Computed values

methyl-terminated amorphous SiO₂ with residual OH (2.8 Si-CH₃ and 1.4 OH per nm²), a model of SiOCH, reaction Ru(chd)(CO)3 → Ru(chd)(CO)2* + CO (Ru(chd)(CO)3 = tricarbonyl(1,3-cyclohexadiene)ruthenium), 1.45 nm² cell, gas at 10 Pa by transition-state theory on r2SCAN+rVV10 (remark: not checked against measurements; one patch of a glass that a learned potential made; the slab may have a lower form; with estimated vibrations) → Arrhenius activation energy of desorption of the gaseous product (250 °C) 0.30 eV, log10 of the prefactor of desorption of the gaseous product in s⁻¹ (250 °C) 14.7, log10 of the rate constant of desorption of the gaseous product in s⁻¹ (250 °C) 11.8